First-principles data

Task: estimate the DFT-r2SCAN result for Al4GaNAs4 (space group Cm).
Answer: ΔH_f -0.58 eV per atom

Q: What does r2SCAN+D3(BJ) give for PtVHf2Se6Te2 (space group Pm)?
A: The ΔH_f is -0.94 eV per atom.

Q: What does DFT-PBEsol give for Pb2Mg2Se3Te (space group P1) (remark: doubtful: it relaxed to a cell whose proportions differ from the given one's by over 8%)?
A: The ΔH_f is -0.76 eV per atom.

Q: What does DFT-r2SCAN give for the Eu-Pd compound EuPd3 (space group Pm-3m) (remark: doubtful: it includes the strain energy of another functional's geometry)?
A: The ΔH_f is -0.58 eV per atom.

Task: estimate the r2SCAN+rVV10 result for the Ti-W-Co compound Ti3WCo2 (space group P4/mmm).
Answer: ΔH_f -0.18 eV per atom

Task: estimate the DFT-PBEsol result for the Ca-Ir-Al compound Ca2Ir2Al3 (space group C2/m).
Answer: ΔH_f -0.67 eV per atom

Q: What does PBEsol+D3(BJ) give for Ba3STeSe (space group P2/m)?
A: The ΔH_f is -2.15 eV per atom.

Q: What does OFR2 give for Co4CN (space group Fdd2) (remark: doubtful: it includes the strain energy of another functional's geometry)?
A: The ΔH_f is -0.01 eV per atom.

Task: estimate the r2SCAN+SOC result for Rh3RuOs2Ba3P6 (space group F222).
Answer: ΔH_f -1.04 eV per atom

Q: What does PET-OMat-S (machine-learned potential) give for Ti5Co6Zn (space group Immm)?
A: The ΔH_f is -0.39 eV per atom.

Q: What does DFT-r2SCAN give for Ru7Rh2Pt (space group P-6m2)?
A: The ΔH_f is 0.01 eV per atom.

Q: What does WC give for YTiPd6 (space group Pmm2) (remark: doubtful: it includes the strain energy of another functional's geometry)?
A: The ΔH_f is -0.70 eV per atom.